{"formula": "BiBr2F", "sg": "Cmcm", "xc": "derived from perturbation theory for the dielectric response (r²SCAN)", "birefringence within the layers": 0.989}
{"formula": "CuAuH2S2", "sg": "Cmme", "xc": "derived from perturbation theory for the dielectric response (r²SCAN)", "birefringence within the layers": 0.372}
{"formula": "PtHf2N2Br4", "sg": "C2/m", "xc": "derived from perturbation theory for the dielectric response (r²SCAN)", "birefringence within the layers": 0.380}
{"formula": "tritin tetroxide", "sg": "C2/m", "xc": "derived from perturbation theory for the dielectric response (r²SCAN)", "birefringence within the layers": 0.230}